- Ga2AgBa8 (space group C2/m): r2SCAN meta-GGA elastic constant (C11) 19.8 GPa, elastic constant (C12) 10.0 GPa, elastic constant (C13) 9.5 GPa, elastic constant (C22) 26.7 GPa, elastic constant (C23) 9.3 GPa, elastic constant (C33) 22.6 GPa
- CaMnIn4O8 (space group R3m): r2SCAN+U bulk over shear modulus 3.42, longitudinal sound speed 5.78 km/s, transverse sound speed 2.65 km/s, mean sound speed 2.99 km/s, Debye temperature 372 K, minimum lattice thermal conductivity 1.1 W/(m K)
- Pt4La2Ge3As (space group P-4m2): r2SCAN meta-GGA absorption of a small sphere in water (400 to 700 nm) 19 μm²/μm³, absorption of a small sphere in water (700 to 1350 nm) 7.4 μm²/μm³
- FeAuI4 (space group I-4): r2SCAN+U+rVV10 energy above hull 104 meV/atom, density 5.76 g/cm³, formation energy with spin-orbit coupling -0.116 eV/atom
- CaBe2Ge2-type Ni2CeAs2: r2SCAN meta-GGA net magnetic moment 0.00 μB per atom
- CoMnYP2 (space group I-4m2): r2SCAN meta-GGA field gradient Vzz (Y) -2.66 ×10²¹ V/m², field gradient's asymmetry (Y) 0.00, field gradient Vzz (Mn) -0.73 ×10²¹ V/m², field gradient's asymmetry (Mn) 0.00, quadrupole coupling size (Mn) 5.81 MHz, highest NQR line (Mn) 1.74 MHz
- Pr2Ti3O8Cl2 (space group Pbcn): r2SCAN meta-GGA nearest neighbours (Ti–O) 1.78 Å, nearest neighbours (Pr–O) 2.35 Å, nearest neighbours (Pr–Cl) 2.84 Å
- IrNi7Fe4 (space group P-1): r2SCAN meta-GGA states at the Fermi level per eV per atom of its element (Fe 3d) 0.66, states at the Fermi level per eV per atom of its element (Ni 3d) 0.68, states at the Fermi level per eV per atom of its element (Ir 5d) 0.59
- FeNbTa (space group I4mm): r2SCAN meta-GGA resistivity times mean free path along worst axis 18.9 ×10⁻¹⁶ Ω m², spin polarisation of current -15 %
- RhPd2Cu9 (space group P4/mmm): r2SCAN meta-GGA permittivity at 633 nm (ε1) -9.3, permittivity at 633 nm (ε2) 18
- CsCl-type LaTl (space group Pm-3m): r2SCAN meta-GGA elastic constant (C11) 62.2 GPa, elastic constant (C12) 46.8 GPa, elastic constant (C44) 29.9 GPa
- BiCdNa (space group P6_3mc): r2SCAN+rVV10 states at the Fermi level per eV per atom of its element (Cd 4d) 0.001, states at the Fermi level per eV per atom of its element (Bi 6s) 0.001, states at the Fermi level per eV per atom of its element (Bi 6p) 0.032